formula & symmetry & case & method & remark & result \\
\hline
ZrC & Fm-3m & dissolved Rh, rich limits set by the pure elements or spontaneous vacancies, ignoring other compounds & optB86b-vdW on r²SCAN geometries & the same calculation in r2SCAN missed its lab check; this route is in doubt & Zr-rich equilibrium activation enthalpy of diffusion via V_Zr, with its most stable site as the zero of energy 11.55 eV; equilibrium activation energy Q for diffusion via Zr vacancies in the C-rich limit, measured from its lowest-energy site 9.85 eV \\
ZrB2 & P6/mmm, no. 191 & Ir impurity, Δμ_i ≤ 0 and vacancy E_f ≥ 0 as the only bounds on the rich limits, no limits from other compounds & RPBE on r²SCAN geometries & the same calculation in r2SCAN missed its lab check; may not be converged with the cell's size; this route is in doubt & Zr-rich equilibrium activation enthalpy of diffusion via V_Zr, with its most stable site as the zero of energy 11.27 eV; equilibrium activation energy Q for diffusion via Zr vacancies in the B-rich limit, measured from its lowest-energy site 6.01 eV \\